DFT results

Crystal; Space group; System; Theory; Result
rhombohedral lanthanum gallate; R-3c, No. 167; -; r²SCAN; "conduction-band effective mass parallel to the ab plane 0.57 mₑ; electron m* (∥ c) 0.38 mₑ"
monoclinic AsSe₂; C2/m, No. 12; -; r2SCAN+rVV10; "energy above the convex hull 37 meV/atom; energy of cohesion 2.90 eV atom⁻¹; mass density 5.19 g/cm³"
monoclinic La₃PtGa₃; C2/m, No. 12; -; r²SCAN; "avg. Bader charge (La) 1.35 e; avg. Bader charge (Pt) -1.63 e; avg. Bader charge (Ga) -0.80 e"
tetragonal TbB₂C₂; P4/mbm, No. 127; -; r²SCAN; bulk modulus B 188 GPa
LaRhPdSb2; P4/nmm; -; HSE; calculated electronic band gap Eg with SOC included 0.00 eV
orthorhombic InNpO₄; Cmmm, No. 65; recoil-free γ-ray resonance absorption by neptunium-237; r²SCAN; Np isomer shift relative to NpAl₂ -35 mm/s
HfTiCSb; P63mc; -; r²SCAN; "CIE L* 78; CIELAB a* 0.00; colour coordinate b* 13; metric chroma C*ab 13"
Hf2TiInC; P4/mmm; -; r²SCAN; "free-carrier plasma frequency 3.03 eV; root-mean-square Fermi velocity 3.23 ×10⁵ m/s; figure of merit ρ0λ 18.4 ×10⁻¹⁶ Ω m²; minimum plasma frequency 2.98 eV; ωp,max 3.13 eV; resistivity scaling figure of merit ρλ for the best axis 16.7 ×10⁻¹⁶ Ω m²"
monoclinic Cs₂Fe(SO₄)₂·6H₂O; P2₁/c, No. 14; -; r2SCAN+U; E_form -1.4 eV atom⁻¹
monoclinic Cs₃TbEr₂Se₆; C2/m, No. 12; -; r2SCAN+rVV10 shifted to the HSE06 gap; "refractive index in the long-wavelength limit 2.28; high-frequency relative permittivity 5.22; index of refraction at 589 nm 2.42; long-wavelength Δn 0.066; birefringence at a wavelength of 589 nm 0.093; Abbe number 11"
cubic Sr₆PuO₈; Fm-3m, No. 225; -; HSE; calculated bandgap energy 3.6 eV
trigonal FrAlCr₂O₈; P-3m1, No. 164; -; r2SCAN+U; "principal EFG component Vzz at the Cr site 0.26 ×10²¹ V/m²; (Vxx − Vyy)/Vzz at the Cr site 0.00; Cr quadrupolar coupling constant CQ (absolute value) 0.954 MHz; highest nuclear quadrupole resonance frequency of chromium 0.477 MHz"